DFT results

We ran r2SCAN on tetragonal HfTi₂AgN (P4/mmm) and found that its atomic volume is 15.1 Å^3/atom.
We ran r2SCAN on Zr2OsPtSb2 (I-42d) and found that its ΔE_f is -0.93 eV/atom.
We ran r2SCAN+rVV10 on orthorhombic RbScP₂S₆ (Fdd2) and found that its per-atom electron population of the occupied Rb(4p) states is 6.0, its barycentre of the filled part of the Rb 4p band referenced to the valence band edge E_v is -9.57 eV, its per-atom electron population of the occupied Sc(3d) states is 1.6, its per-atom electron population of the occupied P(3p) states is 2.9, its per-atom electron population of the occupied S(3p) states is 4.6 and its barycentre of the filled part of the S 3p band referenced to the valence band edge E_v is -1.90 eV.
When tetragonal K₅AuF₈ (I-4) is calculated with r2SCAN, the calculated bandgap is 2.19 eV.
When SrUO2(TeO3)2 (C2/m) is calculated with HSE06, the calculated bandgap is 4.14 eV.
When orthorhombic PtCu₂Au (Cmmm) is calculated with r2SCAN, the ε_2 at 3 eV excluding the intraband (Drude) term is 9.7 and the ε_2 at 5 eV excluding the intraband (Drude) term is 5.8.
When orthorhombic K₂Co₃S₄ (Fmmm) is calculated with r2SCAN, the K-site V_zz is -1.10 ×10²¹ V/m², the EFG asymmetry parameter η at the K site is 0.08, the magnitude of e²qQ/h at the K site is 1.61 MHz, the maximum potassium nuclear quadrupole resonance (NQR) frequency is 0.805 MHz, the S-site V_zz is -4.29 ×10²¹ V/m² and the EFG asymmetry parameter η at the S site is 0.09.
We ran r2SCAN+rVV10 on monoclinic C₈H₆Cl₄CuN₄ (P2₁/c) and found that its avg. Bader charge (Cu) is 1.06 e, its avg. Bader charge (C) is 0.60 e, its avg. Bader charge (N) is -1.27 e, its avg. Bader charge (H) is 0.15 e and its avg. Bader charge (Cl) is -0.42 e.
We ran r2SCAN shifted to the HSE06 gap on tetragonal Na₂BaNp₂O₇ (I4/mmm) and found that its calculated absorption onset relative to the band gap is 0.50 eV, its direct optical absorption onset E_onset at 10 μm⁻¹ is 3.23 eV, its linear absorption coefficient (direct transitions, 589 nm) is 0.00 per μm and its theoretical maximum power conversion efficiency of a 0.5 μm thick solar cell from direct absorption is 3.9 %.
We ran r2SCAN on tetragonal Y₂Ni₄AsP₃ (P-4m2) and found that its R(450 nm) is 47 %, its R(550 nm) is 48 %, its R(633 nm) is 47 % and its R(650 nm) is 47 %.
When triclinic Y₄B₃C₄ (P-1) is calculated with r2SCAN, the ε_2 at 3 eV excluding the intraband (Drude) term is 7.8 and the ε_2 at 5 eV excluding the intraband (Drude) term is 5.4.
When tetragonal MoRh₆Ga (P4/mmm) is calculated with r2SCAN, the atomic volume is 13.9 Å^3/atom.
When triclinic C₁₂H₂₂N₂O₂S₂ (P-1) is calculated with r2SCAN+rVV10, the m*_h (13° off [101]) is 3.9 m_e, the m*_h (19° off [1−10]) is 14 m_e and the m*_h (29° off [11−1]) is 25 m_e.
We ran r2SCAN on rhombohedral Ti₆GaC (R-3) and found that its elastic tensor component C15 is -18.2 GPa.
We ran r2SCAN+rVV10 on tetragonal Tl₂MgSnS₄ (I-42m) and found that its atomic volume is 24.9 Å^3/atom.
We ran r2SCAN+rVV10 shifted to the HSE06 gap on monoclinic NaLiNpSe₃ (P2₁/m) and found that its calculated absorption onset relative to the band gap is 0.15 eV, its direct optical absorption onset E_onset at 10 μm⁻¹ is 2.29 eV, its linear absorption coefficient (direct transitions, 589 nm) is 2.2 per μm and its theoretical maximum power conversion efficiency of a 0.5 μm thick solar cell from direct absorption is 18.9 %.